First-principles data

Calculations on AlInGaP$_3$ (Pc, monoclinic) (superlattice with 2/2 periodicity) with GFN1-xTB (tight binding) yield a cell volume per atom of 23.1 Å³ per atom.
With PBEsol, we obtain for Cs$_2$CdPbF$_6$ (Fm-3m, cubic) (superlattice with 1/1 periodicity) a cell volume per atom of 19.9 Å³ per atom.